First-principles data

Ga4CaO7 (C2/c) by PBE → shortest bond length from Ca to its first coordination sphere 2.321 Å, largest Ca–ligand distance in the first coordination shell 2.357 Å